Calculated properties

We ran HSE on the Li_i defect in ZrO2 (Pca2_1, no. 29) (remark: this charge state isn't settled) and found that its Li–O nearest-neighbour bond length for charge -1 is 1.82 Å.
We ran HSE on interstitial Li in WO3 (P21/c) and found that its Li–O nearest-neighbour bond length for charge +1 is 2.14 Å and its Li–O nearest-neighbour bond length for charge 0 is 2.07 Å.
We ran r²SCAN on the Li_Zn defect in ZnInGaO4 (R3m, no. 160) (remark: this charge state isn't settled) and found that its Li–O nearest-neighbour bond length for charge +2 is 1.89 Å, its Li off-site displacement, q = +2 is 0.47 Å, its Li–O nearest-neighbour bond length for charge 0 is 1.93 Å and its Li off-site displacement, q = 0 is 0.22 Å.
We ran DD-RSH-CAM on the Li_Ta defect in B-Ta2O5 (C2/c, no. 15) (remark: this charge state isn't settled) and found that its Li–O nearest-neighbour bond length for charge -1 is 1.92 Å, its Li off-site displacement, q = -1 is 0.40 Å, its Li–O nearest-neighbour bond length for charge -4 is 1.90 Å and its Li off-site displacement, q = -4 is 0.08 Å.
We ran HSE on interstitial Li in monoclinic HfO2 (P21/c) (remark: this charge state isn't settled) and found that its Li–O nearest-neighbour bond length for charge -1 is 1.87 Å.